DFT results

[PBE0] Ba1 Ca1 S3 Zn1 (Cmcm), mercury substitutional on zinc, 1/6 substitution (remark: doubtful: the step to a band edge, which was taken from another method's bands, may not hold here): calculated widest gap near the Fermi level = 3.915 eV, calculated gap between filled and empty levels = 3.915 eV
[DD-RSH-CAM] Ag3 P1 Se4 (Pmn2_1), gold substitutional on silver (site 2 of 2), 1/12 substitution: calculated widest gap near the Fermi level = 1.758 eV, calculated gap between filled and empty levels = 1.758 eV